Calculations on PbZrS3 in Pnma, no. 62 (element: S) with r2SCAN meta-GGA yield a mean screening shift of the S 2p3/2 core level of 0.23 eV.